HSE06 run on monoclinic zirconium oxide (space group P2₁/c), N_O-Fᵢ associate, charge -1, spin 1/2, on the O site with 3 Zr at a mean 2.09 Å, about C1 symmetry, nucleus: Zr with 6 O at 2.07 to 2.35 Å, 1 N at 2.13 Å and 1 F at 2.54 Å, 2.13 Å from the atom with the most spin (remark: this charge is never the stable one; the isotropic part lacks core polarization) finished: ⁹¹Zr anisotropic hyperfine coupling constant b (A∥ = a + 2b) = -2.03 MHz